Calculated properties

Compound & System & Method & Remark & ⁶⁷Zn quadrupolar coupling constant C_Q [MHz] \\
\hline
InGaZnO4 in the amorphous state & Zn atom (bonded to 4 O; 3.63 Å from the defect) at an O vacancy holding one H (charge -1; as H on metal; the missing O was bonded to 1 In, 1 Ga and 1 Zn; nearest metals Ga at 1.4 Å, In at 1.7 Å, Zn at 2.2 Å, Zn at 3.3 Å and In at 3.5 Å) & HSE06 on r2SCAN geometries & such values missed their lab check; a learned potential made the glass; metals trap two of the electrons, and in HSE06 such forms are almost never as stable as charge +1 & -23.7 \\